[r2SCAN+rVV10] a-SiO2 (4.1 OH/nm²), reaction O-H* + NiCp2 → O-Ni(C5H5)* + CpH (NiCp2 = bis(cyclopentadienyl)nickel), 1.45 nm² cell (remark: one patch of a glass that a learned potential made; the reference surface relaxed to a lower form; the slab has a lower form): length of the new Ni-O bond in the product = 1.79 angstrom
[transition-state theory on r2SCAN+rVV10] bare Ru(0001) surface, reaction Ru(tmm)(CO)3 → Ru(tmm)(CO)2* + CO* (Ru(tmm)(CO)3 = tricarbonyl(trimethylenemethane)ruthenium) at a full inhibitor layer of p-toluidine (bound by toluidine → C7H8N* + ½ H2; 1.9 per nm²), 1.57 nm² cell, gas at 10 Pa (remark: not checked against measurements; from a constrained structure, not a true saddle; the inhibitors move aside, over an unknown barrier; the top may be a constrained point on the way into the layer; with estimated vibrations): log10 of net reaction events per site per second at 150 °C, disregarding competing reactions = -11.9, log10 of net reaction events per site per second at 250 °C, disregarding competing reactions = -9.9, log10 of net reaction events per site per second at 350 °C, disregarding competing reactions = -8.5
[transition-state theory on r2SCAN+rVV10] bare Cu(111) surface, bis(ethylcyclopentadienyl)ruthenium adsorbed on a full inhibitor layer of butyltrihydroxysilane (bound by Si(nBu)(OH)3 → SiC4H11O3* + ½ H2; 5.4 per nm²), 1.48 nm² cell, gas at 10 Pa (remark: not checked against measurements; the reference layer relaxed to a lower form; with estimated vibrations): log10(equilibrium coverage) of the molecularly adsorbed species at 250 °C, as a fraction of sites and with reactions neglected = -10.0
[transition-state theory on optB88-vdW//r2SCAN+rVV10] hydroxylated monoclinic ZrO2(-111), with 4.5 bridging OH per nm², carrying the product of O-H* + Mo(NtBu)2(NMe2)2 → O-Mo(NtBu)2(NMe2)* + HNMe2, H2 adsorbed, 1.33 nm² cell (remark: not checked against measurements): Ea(molecular desorption, 250 °C) in the Arrhenius rate law = 0.02 eV, log10 of the molecular desorption rate constant in s⁻¹ at 150 °C = 12.7, log10 of the molecular desorption rate constant in s⁻¹ at 250 °C = 12.7, log10 of the molecular desorption rate constant in s⁻¹ at 350 °C = 12.8, log10 of the molecular desorption rate constant in s⁻¹ at 450 °C = 12.8
[rev-vdW-DF2//r2SCAN+rVV10] bare W(110), HfI4 adsorbed on a full inhibitor layer of aniline (bound by aniline → C6H6N* + ½ H2; 2.7 per nm²), 1.48 nm² cell (remark: not checked against measurements): energy change on adsorption of the intact molecule (negative if bound) = -0.75 eV
[HSE06-D3(BJ)//r2SCAN+rVV10] a-HfO2 (6.7 OH/nm²), reaction O-[C6H12BO2]* + HfCl4 → O-HfCl3* + [C6H12BO2]Cl at a full inhibitor layer of pinacolborane (bound by HBpin + H* → BC6H12O2* + H2; 3.3 per nm²), less one molecule per cell,, 1.19 nm² cell (remark: not checked against measurements; one patch of a glass that a learned potential made): saddle-point energy relative to the isolated reactants = 0.40 eV, ETS − EIS, with the adsorbed state as initial state (IS) = 1.15 eV, E(adsorbed products) − E(separated reactants) = 0.18 eV, net reaction energy with reactants and products at infinite separation = 0.75 eV
[transition-state theory on optB88-vdW//r2SCAN+rVV10] bare TiN(100) slab, H2 adsorbed on a full inhibitor layer of butyltrihydroxysilane (bound by Si(nBu)(OH)3 → SiC4H11O3* + ½ H2; 5.6 per nm²), 1.78 nm² cell, gas at 10 Pa (remark: r2SCAN+rVV10 missed its lab check on layers' densities and losses): log10(equilibrium coverage) of the molecularly adsorbed species at 250 °C, as a fraction of sites and with reactions neglected = -6.5
[r2SCAN+rVV10] Cu2O(100) with 5.6 bridging OH per nm² (a model of copper's native oxide), carrying the product of O-H* + Ru(acac)2(CO)2 → O-Ru(acac)(CO)2* + Hacac, H2 adsorbed, 1.43 nm² cell (remark: the precursor's own reaction is doubtful; the reference surface relaxed to a lower form): minimum H(molecule)–Ru(surface) distance = 1.74 angstrom, (d_ads − d_gas)/d_gas for the molecule's most stretched H-H bond = 14 %, Bader charge of the adsorbate = 0.04 e
[RPBE//r2SCAN+rVV10] molybdenum (110) surface with an ordered (2×1) oxygen adlayer in three-fold hollows at half-monolayer coverage, reaction Ru(EtCp)2 → C14H17Ru* + H* (by C-H scission, on the surface's metal atoms; Ru(EtCp)2 = bis(ethylcyclopentadienyl)ruthenium), 1.12 nm² cell (remark: r2SCAN+rVV10 missed its lab check on barriers): ETS − EIS, with the adsorbed state as initial state (IS) = 1.21 eV, saddle-point energy relative to the isolated reactants = 1.74 eV
[rev-vdW-DF2//r2SCAN+rVV10] bare Pt(111) surface, reaction [C4H9O3P]H* + MoCl5 → [C4H9O3P]MoCl4* + HCl at a full inhibitor layer of butylphosphonic acid (bound by BuPO3H2 → PC4H10O3* + ½ H2; 4.8 per nm²), 1.67 nm² cell (remark: not checked against measurements; a chelated product may be lower): net reaction energy with reactants and products at infinite separation = 0.64 eV
[r2SCAN+rVV10] bare W-terminated (0001) WC, reaction Ru(tmm)(CO)3 → Ru(tmm)(CO)2* + CO* (Ru(tmm)(CO)3 = tricarbonyl(trimethylenemethane)ruthenium), 0.88 nm² cell (remark: this method missed its lab check on barriers; a lower path may exist): saddle-point energy relative to the isolated reactants = -5.92 eV
[transition-state theory on HSE06-D3(BJ)//r2SCAN+rVV10] amorphous WO3 with 4.1 OH per nm² (a model of tungsten's native oxide), carrying the product of O-H* + Mo(cht)(CO)3 → O-Mo(CO)3(cht·H)*, reaction Mo(CO)3(cht·H)* + H2 → MoH(CO)3* + cht·H2, 1.46 nm² cell, gas at 10 Pa (remark: not checked against measurements; a higher saddle may lie on the way; one patch of a glass that a learned potential made; other bonds change too; the precursor's own reaction is doubtful): decadic logarithm of the reverse reaction rate constant, k in s⁻¹, at 250 °C = 0.4
[transition-state theory on optB88-vdW//r2SCAN+rVV10] amorphous Ta2O5 with 4.7 OH per nm², carrying the product of O-H* + Ru(acac)2(CO)2 → O-Ru(acac)(CO)2* + Hacac, reaction Ru(acac)(CO)2* + H2 → RuH(CO)2* + Hacac, 1.27 nm² cell, gas at 10 Pa (remark: not checked against measurements; one patch of a glass that a learned potential made; the precursor's own reaction is doubtful; the reference surface relaxed to a lower form; the slab has a lower form): Arrhenius activation energy for product desorption into the gas phase at 250 °C = 0.66 eV, decadic logarithm of the rate constant for release of the gaseous product from the surface in s⁻¹ at 250 °C = 11.7
[rev-vdW-DF2//r2SCAN+rVV10] amorphous Si3N4 with 4.3 NH2 and 4.3 NH per nm², reaction N-H* + Ru(tmm)(CO)3 → N-Ru(CO)3(tmm·H)* (Ru(tmm)(CO)3 = tricarbonyl(trimethylenemethane)ruthenium) at a full inhibitor layer of 1,2-ethanedithiol (bound by ethanedithiol + NH2* → C2H5S2* + NH3; 3.4 per nm²), 1.16 nm² cell (remark: not checked against measurements; its edge-sharing tetrahedra may be unusually reactive; one patch of a glass that a learned potential made; the reference layer relaxed to a lower form; the slab has a lower form): E(adsorbed products) − E(separated reactants) = 1.50 eV
[rev-vdW-DF2//r2SCAN+rVV10] bare CoSi2(111), ending in a Si-Co-Si trilayer, reaction [C4H9S]* + Hf(NMe2)4 → NMe2* + [C4H9S]Hf(NMe2)3 (Hf(NMe2)4 = tetrakis(dimethylamido)hafnium) at a full inhibitor layer of butanethiol (bound by BuSH → C4H9S* + H*; 3.6 per nm²), 1.10 nm² cell (remark: not checked against measurements): net reaction energy with reactants and products at infinite separation = 0.53 eV
[r2SCAN+rVV10] disordered RuO2 adlayer on Ru(0001) with surface OH coverage of 3.8 per nm² (model of native RuOx on Ru), tetrakis(dimethylamido)hafnium adsorbed on a full inhibitor layer of bis(dimethylamino)dimethylsilane (bound by SiMe2(NMe2)2 + H* → SiC4H12N* + C2H7N; 1.9 per nm²), less one molecule per cell,, 1.57 nm² cell (remark: not checked against measurements; one patch of a glass that a learned potential made): energy change on adsorption of the intact molecule (negative if bound) = -2.01 eV
[transition-state theory on optB88-vdW//r2SCAN+rVV10] (0001)-oriented hexagonal La2O3 with a hydroxyl-terminated surface carrying 10.0 OH sites per nm², reaction O-H* + MoCl5 → O-MoCl4* + HCl at a full inhibitor layer of butanethiol (bound by BuSH + OH* → C4H9S* + H2O; 5.8 per nm²), 1.20 nm² cell, gas at 10 Pa (remark: not checked against measurements; from a constrained structure, not a true saddle; the final products' energy is unknown; the slab has a lower form; the surface has many forms, and lower ones may exist; with estimated vibrations): log10 of net reaction events per site per second at 250 °C, disregarding competing reactions = -42.8, log10 of net reaction events per site per second at 400 °C, disregarding competing reactions = -33.7, log10 of net reaction events per site per second at 550 °C, disregarding competing reactions = -27.8
[transition-state theory on optB88-vdW//r2SCAN+rVV10] non-crystalline Al2O3 with an areal fluorine density of 7.2 atoms nm⁻², reaction Ru(tmm)(CO)3 → Ru(tmm)(CO)2* + CO (Ru(tmm)(CO)3 = tricarbonyl(trimethylenemethane)ruthenium) at a full inhibitor layer of aniline (bound by aniline → aniline*; 0.9 per nm²), 1.11 nm² cell, gas at 10 Pa (remark: not checked against measurements; an unconfirmed saddle; one patch of a glass that a learned potential made; the slab has a lower form; with estimated vibrations): log10 of net reaction events per site per second at 150 °C, disregarding competing reactions = -12.7, log10 of net reaction events per site per second at 250 °C, disregarding competing reactions = -10.4, log10 of net reaction events per site per second at 350 °C, disregarding competing reactions = -8.9
[transition-state theory on optB88-vdW//r2SCAN+rVV10] wurtzite CoO(0001) with 5.7 bridging OH per nm² (a model of cobalt's native oxide), reaction Mo(cht)(CO)3 → Mo(cht)(CO)2* + CO (Mo(cht)(CO)3 = tricarbonyl(cycloheptatriene)molybdenum), 1.40 nm² cell, gas at 10 Pa (remark: r2SCAN+rVV10 missed its lab check on sticking probabilities; an approximate top, which may be no true saddle; includes a rearrangement of the surface; the adsorbed molecule has a nearly broken bond; the saddle may be that of another motion; this method nearly closes the oxide's gap): log10 of the rate constant from the adsorbed state in s⁻¹ at 250 °C = 4.8
[transition-state theory on HSE06-D3(BJ)//r2SCAN+rVV10] Cl/Si(100)-(2×1) at one Cl per dimer atom, MoOCl4 adsorbed, 1.18 nm² cell, gas at 10 Pa (remark: not checked against measurements): log10(equilibrium coverage) of the molecularly adsorbed species at 250 °C, as a fraction of sites and with reactions neglected = -8.1
[transition-state theory on optB88-vdW//r2SCAN+rVV10] hydroxylated rutile SnO2(110) (4.7 terminal and 4.7 bridging OH per nm²), HfCl4 adsorbed, 1.29 nm² cell (remark: not checked against measurements; sensitive to the slab's thickness): Ea(molecular desorption, 250 °C) in the Arrhenius rate law = 1.57 eV, log10 of the molecular desorption rate constant in s⁻¹ at 150 °C = -2.0, log10 of the molecular desorption rate constant in s⁻¹ at 250 °C = 1.6, log10 of the molecular desorption rate constant in s⁻¹ at 350 °C = 4.0, log10 of the molecular desorption rate constant in s⁻¹ at 450 °C = 5.7
[transition-state theory on rev-vdW-DF2//r2SCAN+rVV10] bare Co(0001) surface, reaction C6H9* + H2 → hexyne + H* at a full inhibitor layer of 3-hexyne (bound by hexyne → C6H9* + ½ H2; 3.4 per nm²), 1.47 nm² cell, gas at 10 Pa (remark: r2SCAN+rVV10 missed its lab check on layers' densities and losses): Arrhenius activation energy for product desorption into the gas phase at 250 °C = 1.65 eV, decadic logarithm of the rate constant for release of the gaseous product from the surface in s⁻¹ at 250 °C = 4.3
[transition-state theory on r2SCAN+rVV10] bare TaN(100), cubic phase, distorted, reaction aniline → C6H6N* + H* (by C-H scission, on the surface's metal atoms), 1.54 nm² cell, gas at 10 Pa (remark: this method missed its lab check on sticking probabilities; a structure isn't fully relaxed; its electronic state is in doubt; the ideal slab's distortion is peculiar to this cell): Arrhenius Ea of the reaction from the adsorbed state at 250 °C = 1.24 eV, lg(A/s⁻¹) for the forward reaction of the adsorbed reactant, T = 250 °C = 13.6, log10 of the rate constant from the adsorbed state in s⁻¹ at 250 °C = 1.7, decadic logarithm of the reverse reaction rate constant, k in s⁻¹, at 250 °C = -0.5, log10 of the reactive sticking coefficient at 250 °C = 0.0
[transition-state theory on rev-vdW-DF2//r2SCAN+rVV10] bare Rh(111) surface, reaction [C6H6N]* + MoO2Cl2 → Cl* + [C6H6N]MoO2Cl at a full inhibitor layer of aniline (bound by aniline → C6H6N* + ½ H2; 3.0 per nm²), 0.99 nm² cell, gas at 10 Pa (remark: not checked against measurements; an unconfirmed saddle; its electronic state is in doubt; r2SCAN+rVV10's magnetism here may be an artefact; the separated products may be too high; with estimated vibrations): log10 of net reaction events per site per second at 250 °C, disregarding competing reactions = -1.9, log10 of net reaction events per site per second at 400 °C, disregarding competing reactions = -1.5, log10 of net reaction events per site per second at 550 °C, disregarding competing reactions = -1.2